chalcopyrite AgGaSe2 in I-42d; hybrid DFT (HSE06); calculated direct band gap: 1.39 eV; volumetric mass density: 5.54 g/cm^3; E_compound − E_competing phases: -64 meV per atom; vs expt.: band gap 1.81 eV (298 K, direct), density 5.7 g/cm³ (chalcopyrite, 298 K)